DD-RSH-CAM with spin-orbit coupling run on TlIn5S6 (P21/m, monoclinic) finished: calculated minimum direct energy gap less the fundamental gap with the dielectric-dependent range-separated hybrid DD-RSH-CAM = 0.12 eV
DD-RSH-CAM with spin-orbit coupling run on Li3TaO4 (lithium orthotantalate) (P2/c, monoclinic) finished: calculated minimum direct energy gap less the fundamental gap with the dielectric-dependent range-separated hybrid DD-RSH-CAM = 0.10 eV